Calculated properties

With transition-state theory on optB88-vdW//r²SCAN+rVV10 (no better than guessing on published processes), we obtain for the initial uptake of tricarbonyl(trimethylenemethane)ruthenium after the inhibitor (tert-butyl)(dimethylamino)dimethylsilane (100 Pa; a layer with a one-molecule gap in each cell wherever it stays) on pristine TiN(100) against an amorphous SiO2 surface carrying 4.1 OH groups per nm² (precursor pressure of 10 Pa) (remark: r2SCAN+rVV10 missed its lab check on sticking probabilities; first steps on ideal surfaces, not a film's selectivity; one patch of a glass that a learned potential made; the limits are for a further step that takes 1 s or no time; the reference surface relaxed to a lower form; the slab has a lower form; this approach missed its lab check on selectivity; uptake on SiO2 is rough) a lower bound on log10 of the TiN(100):SiO2 uptake-rate ratio at 150 °C of 7.5, a lower bound on log10 of the TiN(100):SiO2 uptake-rate ratio at 250 °C of 3.8, a lower bound on log10 of the TiN(100):SiO2 uptake-rate ratio at 350 °C of 1.3, an upper limit of the base-10 logarithm of the uptake rate on TiN(100) relative to SiO2 at 150 °C of 11.6, an upper limit of the base-10 logarithm of the uptake rate on TiN(100) relative to SiO2 at 250 °C of 12.3 and an upper limit of the base-10 logarithm of the uptake rate on TiN(100) relative to SiO2 at 350 °C of 11.3.